DFT results

## organosilicate glass (SiCOH) with one methyl group to three Si (modelled as Si30C10O55H30), reaction Si-O + NH3 → Si-NH2 + H-O of one molecule with one Si-O bond, at one 1.61 Å bond picked as typical, with the attacked Si bonded to 4 O, and the leaving O to 2 Si at an angle of 132° to the bond, in the product
r2SCAN+rVV10 results
remark: the glass is a bond-switching model
internuclear distance r between the attacked silicon and the leaving oxygen: 3.67 Å
interatomic distance from the attacked Si center to the N of the reacting molecule: 1.71 Å
interatomic distance between the reacting molecule's N and the migrating H: 1.56 Å
interatomic distance between the departing O and the migrating H: 1.01 Å

## normal-density amorphous SiO2 generated by bond switching, reaction Si-O + NH3 → Si-NH2 + H-O of one molecule with one Si-O bond, at one 1.63 Å bond picked for a low transition state, with the attacked Si bonded to 4 O, and the leaving O to 2 Si at an angle of 131° to the bond, with the molecule beside it, before it reacts
r2SCAN+rVV10 results
remark: the glass is a bond-switching model
internuclear distance r between the attacked silicon and the leaving oxygen: 1.68 Å
interatomic distance from the attacked Si center to the N of the reacting molecule: 2.04 Å
interatomic distance between the reacting molecule's N and the migrating H: 1.02 Å
interatomic distance between the departing O and the migrating H: 2.47 Å

## Si32P4O74 model of phosphosilicate glass with one phosphorus atom per eight silicon atoms, reaction Si-O + HF → Si-F + H-O of one molecule with one Si-O bond, at one 1.62 Å bond picked for a low transition state, with the attacked Si bonded to 4 O, and the leaving O to 2 Si at an angle of 132° to the bond, in the product
r2SCAN+rVV10 results
remark: the glass is a bond-switching model
internuclear distance r between the attacked silicon and the leaving oxygen: 2.70 Å
interatomic distance from the attacked Si center to the F of the reacting molecule: 1.59 Å
interatomic distance between the reacting molecule's F and the migrating H: 2.17 Å
interatomic distance between the departing O and the migrating H: 0.97 Å

## carbon-doped oxide (SiCOH) with two CH3 for every three Si (amorphous Si27C18O45H54 model), reaction Si-O + H2O → Si-OH + H-O of one molecule with one Si-O bond, at one 1.61 Å bond picked as typical, with the attacked Si bonded to 4 O, and the leaving O to 2 Si at an angle of 145° to the bond, with the molecule beside it, before it reacts
r2SCAN+rVV10 results
remark: the glass is a bond-switching model
internuclear distance r between the attacked silicon and the leaving oxygen: 1.61 Å
interatomic distance from the attacked Si center to the O of the reacting molecule: 3.84 Å
interatomic distance between the reacting molecule's O and the migrating H: 0.97 Å
interatomic distance between the departing O and the migrating H: 4.14 Å

## amorphous Al2SiO5, reaction Si-O + NH3 → Si-NH2 + H-O of one molecule with one Si-O bond, at one 1.61 Å bond picked for a low transition state, with the attacked Si bonded to 4 O, and the leaving O to 1 Si and 1 Al at an angle of 122° to the bond, with the molecule beside it, before it reacts
r2SCAN+rVV10 results
remark: a learned potential made the glass; other bonds change too
internuclear distance r between the attacked silicon and the leaving oxygen: 1.62 Å
interatomic distance from the attacked Si center to the N of the reacting molecule: 3.20 Å
interatomic distance between the reacting molecule's N and the migrating H: 1.02 Å
interatomic distance between the departing O and the migrating H: 3.38 Å

## borophosphosilicate glass (BPSG) with 3 B and 2 P atoms per 14 Si atoms (Si28B6P4O75 cell), reaction Si-O + HF → Si-F + H-O of one molecule with one Si-O bond, at one 1.61 Å bond picked as typical, with the attacked Si bonded to 4 O, and the leaving O to 2 Si at an angle of 137° to the bond, with the molecule beside it, before it reacts
r2SCAN+rVV10 results
remark: the glass is a bond-switching model
internuclear distance r between the attacked silicon and the leaving oxygen: 1.64 Å
interatomic distance from the attacked Si center to the F of the reacting molecule: 3.29 Å
interatomic distance between the reacting molecule's F and the migrating H: 0.95 Å
interatomic distance between the departing O and the migrating H: 1.68 Å

## SiO2 (amorphous, Si:OH = 6:1, model formula Si36O75H6), reaction Si-OH + HF → Si-F + H2O of one molecule with one Si-OH bond, at one 1.62 Å bond picked for a low transition state, with the attacked Si bonded to 4 O, and the leaving O to 1 H and 1 Si at an angle of 122° to the bond, with the molecule beside it, before it reacts
r2SCAN+rVV10 results
remark: the glass is a bond-switching model
internuclear distance r between the attacked silicon and the leaving oxygen: 1.62 Å
interatomic distance from the attacked Si center to the F of the reacting molecule: 3.34 Å
interatomic distance between the reacting molecule's F and the migrating H: 0.96 Å
interatomic distance between the departing O and the migrating H: 2.92 Å

## carbon-doped oxide (SiCOH) with one CH3 per Si (amorphous Si22C22O33H66 model), reaction Si-O + HF → Si-F + H-O of one molecule with one Si-O bond, at one 1.63 Å bond picked for a low product, with the attacked Si bonded to 3 O and 1 C, and the leaving O to 2 Si at an angle of 135° to the bond, with the molecule beside it, before it reacts
r2SCAN+rVV10 results
remark: the glass is a bond-switching model
internuclear distance r between the attacked silicon and the leaving oxygen: 1.66 Å
interatomic distance from the attacked Si center to the F of the reacting molecule: 3.22 Å
interatomic distance between the reacting molecule's F and the migrating H: 0.97 Å
interatomic distance between the departing O and the migrating H: 1.53 Å